Relaxed structures from a DFT study of an adatom of O on free-standing monolayer 1T-SnS2

They can include metastable forms and reference structures, such as a clean host or a free molecule. Learned potentials proposed many of the starting structures, and made any amorphous part.

A slab (OS72Sn36, charge +2), relaxed in HSE06:
109
Lattice="21.9573 0 0 -10.9787 19.0156 0 0 0 19" pbc="T T F"
S 1.941 1.155 7.645
S 12.848 13.709 7.63
S 11.018 16.982 7.615
S 7.283 10.463 7.708
S 10.96 10.529 7.693
S 14.667 10.534 7.718
S -5.448 13.728 7.732
S 9.057 13.696 7.681
S -7.293 16.927 7.702
S 5.52 1.074 7.755
S 9.15 1.056 7.794
S 12.786 1.058 7.822
S 7.317 4.229 7.788
S 10.972 4.221 7.784
S 14.642 4.223 7.814
S 3.665 4.258 7.813
S 5.471 7.392 7.828
S 9.139 7.369 7.761
S 12.809 7.377 7.753
S 16.495 7.369 7.797
S -3.623 10.551 7.798
S -1.787 13.728 7.828
S -3.637 16.906 7.776
S 0.017 16.892 7.849
S 16.457 1.065 7.906
S -0.021 4.209 7.869
S 18.317 4.187 7.884
S -1.814 7.382 7.853
S 1.833 7.405 7.873
S 0.029 10.571 7.874
S 3.673 10.604 7.914
S 1.879 13.738 7.933
S 20.048 0.934 8.024
S 3.684 16.874 7.966
S 5.541 13.84 8.053
S 7.24 16.962 8.068
Sn 9.315 15.796 8.87
Sn 0.21 0.158 9.004
Sn 7.29 12.454 9.111
Sn -7.277 12.649 9.138
Sn 11.053 12.611 9.091
Sn -9.069 15.799 9.093
Sn 3.72 0.009 9.169
Sn 7.325 0 9.235
Sn 5.504 3.176 9.242
Sn 9.143 3.171 9.247
Sn 10.979 6.333 9.223
Sn 14.639 6.345 9.238
Sn -5.469 9.496 9.22
Sn 9.165 9.456 9.191
Sn 12.841 9.481 9.17
Sn -3.639 12.667 9.237
Sn -5.453 15.83 9.188
Sn 10.939 0.006 9.279
Sn 14.534 0.048 9.323
Sn 1.862 3.238 9.27
Sn 12.781 3.197 9.262
Sn 16.431 3.209 9.325
Sn -3.656 6.343 9.296
Sn 3.663 6.343 9.305
Sn 7.32 6.323 9.251
Sn -0.002 6.353 9.318
Sn -1.824 9.508 9.297
Sn 1.822 9.509 9.342
Sn 5.459 9.456 9.307
Sn 0.001 12.675 9.334
Sn -1.829 15.842 9.27
Sn -1.835 3.19 9.377
Sn 3.643 12.677 9.431
Sn 1.798 15.858 9.369
Sn 18.111 0.068 9.513
Sn 5.421 15.932 9.578
S 11.048 14.701 10.474
S -9.264 17.932 10.547
S 10.985 8.486 10.648
S 12.823 11.606 10.587
S 9.143 11.683 10.582
S -7.32 14.781 10.596
S 0.051 2.047 10.692
S 3.65 2.074 10.664
S 7.304 2.107 10.693
S 10.952 2.132 10.712
S 5.499 5.27 10.721
S 9.15 5.294 10.691
S 12.791 5.321 10.694
S 16.452 5.314 10.741
S -3.671 8.46 10.725
S 7.348 8.463 10.69
S 14.636 8.464 10.664
S -5.504 11.625 10.651
S -1.849 11.621 10.744
S -3.679 14.785 10.687
S -5.532 17.941 10.655
S -1.876 17.96 10.717
S 14.577 2.176 10.753
S 18.276 2.171 10.85
S -1.823 5.295 10.786
S 1.838 5.28 10.763
S -0.008 8.45 10.776
S 3.667 8.442 10.783
S 1.818 11.604 10.826
S 5.57 11.617 10.765
S -0.031 14.791 10.779
S 1.747 17.99 10.78
S 3.617 14.777 10.909
S 5.265 18.101 10.901
O 8.318 18.131 11.044
S 8.732 16.652 11.187
S 7.175 15.308 11.385

A slab (OS72Sn36), relaxed in HSE06:
109
Lattice="21.9573 0 0 -10.9787 19.0156 0 0 0 19" pbc="T T F"
S 11.215 16.854 7.73
S 12.881 13.697 7.842
S 9.103 1.081 7.898
S 12.743 1.099 7.861
S 16.409 1.123 7.947
S 10.938 4.253 7.911
S 14.625 4.258 7.933
S 9.118 7.398 7.933
S 12.795 7.4 7.909
S 16.488 7.378 7.941
S -3.613 10.534 7.904
S 7.294 10.514 7.9
S 14.67 10.526 7.871
S 10.967 10.553 7.884
S -5.422 13.723 7.854
S -1.78 13.718 7.889
S 1.874 13.724 7.947
S 9.081 13.689 7.858
S -7.234 16.936 7.923
S -3.631 16.906 7.881
S 0.006 16.904 7.868
S 3.666 16.892 7.917
S 5.427 1.071 8.015
S 7.266 4.232 7.977
S -1.798 7.37 8.004
S 1.832 7.384 8.038
S 5.456 7.385 8.001
S 0.041 10.549 7.965
S 3.684 10.588 8.011
S -0.005 4.189 8.129
S 3.603 4.19 8.095
S 18.314 4.222 8.063
S 5.539 13.81 8.064
S 7.308 16.983 8.076
S 20.009 1.079 8.206
S 1.706 0.996 8.292
Sn 9.425 15.864 8.925
Sn 10.934 0.014 9.321
Sn 14.534 0.063 9.309
Sn 12.837 9.5 9.341
Sn 7.319 12.555 9.3
Sn 11.081 12.647 9.301
Sn -7.257 12.652 9.286
Sn -3.628 12.665 9.322
Sn -9.034 15.843 9.333
Sn -5.442 15.835 9.34
Sn -1.82 15.848 9.323
Sn 9.119 3.181 9.382
Sn 12.768 3.211 9.355
Sn 16.427 3.22 9.448
Sn 7.302 6.332 9.423
Sn 10.963 6.352 9.372
Sn 14.63 6.356 9.382
Sn -5.463 9.496 9.351
Sn -1.814 9.497 9.404
Sn 5.471 9.486 9.442
Sn 9.163 9.494 9.372
Sn 0.012 12.678 9.381
Sn 1.81 15.87 9.351
Sn -3.664 19.012 9.371
Sn 18.14 0.123 9.504
Sn 5.464 3.158 9.494
Sn -3.66 6.34 9.45
Sn -0.006 6.32 9.51
Sn 3.644 6.322 9.495
Sn 1.83 9.503 9.456
Sn 3.653 12.7 9.461
Sn 5.44 15.951 9.497
Sn -7.306 18.988 9.536
Sn 1.801 3.144 9.638
Sn 20.115 3.155 9.609
Sn 10.957 18.952 9.949
S 11.043 14.719 10.68
S 10.955 2.124 10.794
S 14.544 2.157 10.819
S 9.15 5.302 10.842
S 12.774 5.315 10.821
S 10.982 8.482 10.813
S 14.639 8.465 10.813
S -5.46 11.604 10.773
S -1.821 11.631 10.82
S 12.845 11.589 10.773
S 9.158 11.681 10.768
S -7.245 14.702 10.763
S -3.619 14.77 10.78
S 0.003 14.806 10.801
S -1.811 17.955 10.788
S 1.765 17.992 10.775
S 5.254 18.086 10.849
S 7.346 2.108 10.862
S 5.511 5.304 10.921
S 16.41 5.322 10.887
S -3.668 8.475 10.854
S -0.005 8.477 10.908
S 3.675 8.489 10.921
S 7.338 8.485 10.853
S 1.832 11.64 10.884
S 5.549 11.68 10.875
S 3.621 14.824 10.881
S -5.378 17.917 10.852
S 3.708 2.099 11.011
S 18.172 2.156 11.008
S -1.874 5.333 10.968
S 1.848 5.341 10.992
S -8.818 17.705 11.038
S -0.018 2.312 11.178
S 8.656 16.588 11.24
O 8.08 18.004 11.183
S 7.142 15.128 11.27
